Computed values

* Ir₂Co₃ in #139, Pd_Ir, 1 out of 10: r²SCAN density of electronic states g(E) within roughly 0.4 eV on either side of the Fermi level 1.083 states/eV per atom, electron spin polarization in an energy window around EF -40.46 %, total spin moment per cell 32.17 μ_B, largest atomic spin magnetic moment 2.074 μ_B
* TiTe₄ in #124: rev-vdW-DF2 formation enthalpy -0.42 eV/atom
* NbCrGaC in P63mc, (11-20) surface, 7.5 Å film: HSE (remark: doubtful: the cells may be in different spin or electronic states, so their differences needn't come from the stated change) work function Φ 3.67 eV
* Mg₁₂PdIn₃ in #123: PET-OMat-S (machine-learned potential) stiffness matrix element C44 22.51 GPa, Poisson's ratio (Voigt–Reuss–Hill average) 0.320